## clean C54-TiSi2(001), surface Ti atom (bonded to 8 Si, and to Cl of the adsorbate; level with the adsorbate-free surface's top heavy atom; one of 3 alike) beside reacted WCl5 (split into Cl4W (on Si and Ti) and Cl (on Ti)), adsorbate coverage of 0.64 per nm²
r2SCAN+rVV10 results
remark: the thin slab distorts; the surface is metastable, as it has a lower form; other products may be lower
shortest Ti–Si bond length: 2.60 Å
largest bond length d(Ti–Si): 2.86 Å
Ti–Cl bond length to the adsorbate: 2.87 Å